DFT results

According to r2SCAN+rVV10, C6H14ClNO3Zn (P-1) has an energy above the hull (EAH) of 157 meV atom⁻¹, a crystal binding energy relative to isolated atoms of 4.12 eV atom⁻¹ and a density of 1.86 g cm⁻³.
At the DFT (r2SCAN) level, MnCo₃P₄ (Pm) shows a d ln μ/d ln V of the magnetic moment μ of 7.06 and a K of 192 GPa.